Q: What does DFT (r2SCAN) give for a Zn atom (with a share of the trapped electrons; neighbours O at 1.97, 2.01 and 2.14 Å; nearest metal Ga at 2.49 Å; 1.62 Å from the defect) at an O vacancy holding one H (charge -1; as H on metal; the missing O was bonded to 2 Ga and 1 Zn; nearest metals Ga at 1.6 Å, Zn at 1.6 Å, Ga at 1.9 Å, Zn at 3.6 Å and Ga at 3.8 Å) in a-InGaZnO4 (remark: not checked against measurements; a learned potential made the glass; metals trap two of the electrons, and in HSE06 such forms are almost never as stable as charge +1; includes a lasting rearrangement of the glass; without the cell's charged background, about 0.2 eV higher per unit of positive charge; with the core hole its sign may differ)?
A: The initial-state Zn 1s binding-energy shift (relative to its element's mean in the defect-free film) is 0.59 eV and the initial-state Zn 1s binding-energy shift (relative to the same atom without the defect) is 0.24 eV.